{"compound": "rearranged NH2/NH-functionalized a-Si3N4 surface", "system": "recoil ejection of Si from the surface, kick along the outward normal to the Si atom, which has 4 Si-N bonds to the surface and lies 3.29 Å below the highest atom, 1.16 nm² cell at 0 K, one trajectory after a recoil of 19.35 eV", "method": "r2SCAN molecular dynamics", "remark": "a learned potential made the glass", "kinetic energy of the Si along the normal (at 4.81 fs) [eV]": 15.77, "kinetic energy of the Si along the normal (at 10.4 fs) [eV]": 11.25, "kinetic energy of the Si along the normal (at 16.51 fs) [eV]": 9.92, "kinetic energy of the Si along the normal (at 21.97 fs) [eV]": 8.63, "kinetic energy of the Si along the normal (at 29.17 fs) [eV]": 6.58, "kinetic energy of the Si along the normal (at 37.57 fs) [eV]": 4.55}
{"compound": "H-terminated Si(100)-(2×1) (one H per dimer atom)", "system": "recoil ejection of Si from the surface, kick along the outward normal to the Si atom, which has 4 Si-Si bonds to the surface and lies 2.61 Å below the highest atom, 1.18 nm² cell at 0 K, one trajectory after a recoil of 12.36 eV", "method": "r2SCAN molecular dynamics", "kinetic energy of the Si along the normal (at 55.06 fs) [eV]": 2.92, "kinetic energy of the Si along the normal (at 67.73 fs) [eV]": 1.95, "kinetic energy of the Si along the normal (at 83.13 fs) [eV]": 1.14, "kinetic energy of the Si along the normal (at 105.13 fs) [eV]": 0.51, "kinetic energy of the Si along the normal (at 140.33 fs) [eV]": 0.13}